DFT results

LDA+SOC predicts that ZnCl2 (R-3m) (remark: doubtful) has a hole effective mass (harmonic mean over directions) of 1.672 m0.

PBE predicts that BST50 (Fm-3m) (under uniaxial strain of +0.5% in the [110] direction) (remark: doubtful) has a hole effective mass (harmonic mean over directions) of 1.186 m0.

PBEsol gives a sheet of BiInSb4Te9 (+0.8% biaxial strain in its plane) a hole effective mass (harmonic mean over directions) of 0.396 m0, an E_strain of 0.883 meV atom⁻¹ and an average in-plane stress σ_2D (+ tensile, − compressive) of 0.573 N/m.

revPBE gives AlGaIn2O6 (R3) (+2% axial strain along [0001] at fixed cross-section) a hole effective mass (harmonic mean over directions) of 1.661 m0.

PBEsol gives BiIn3O6 (R3) a hole effective mass (harmonic mean over directions) of 2.470 m0.

GLLB-SC predicts that SnC (P63mc) has a hole effective mass (harmonic mean over directions) of 0.223 m0.

GFN1-xTB (tight binding) gives SnGeSi4N8 (Pm) (-1.5% biaxial strain in the (001) plane) (remark: doubtful) a hole effective mass (harmonic mean over directions) of 2.081 m0.

PBEsol predicts that CdSeTeZn (Pmm2) (under uniaxial strain of -2% in the [010] direction) has a hole effective mass (harmonic mean over directions) of 0.156 m0, an E_strain of 2.080 meV atom⁻¹ and a uniaxial tensile stress (negative in compression) of -1.153 GPa.

PBE+D3(BJ) gives Mo2Se3Te (P3m1) (+1% axial strain along [11-20] at fixed cross-section) a hole effective mass (harmonic mean over directions) of 1.097 m0, an E_strain of 0.985 meV atom⁻¹ and a uniaxial tensile stress (negative in compression) of 1.653 GPa.

r²SCAN predicts that Cd3MgTe4 (Amm2) has a hole effective mass (harmonic mean over directions) of 0.263 m0.

LDA predicts that O8Si3Sn (C2) has a hole effective mass (harmonic mean over directions) of 3.284 m0.

GFN1-xTB (tight binding) predicts that a two-dimensional (2D) nanosheet of S5SeW3 (+1.5% uniaxial strain along the shortest lattice vector) (remark: doubtful) has a hole effective mass (harmonic mean over directions) of 0.692 m0.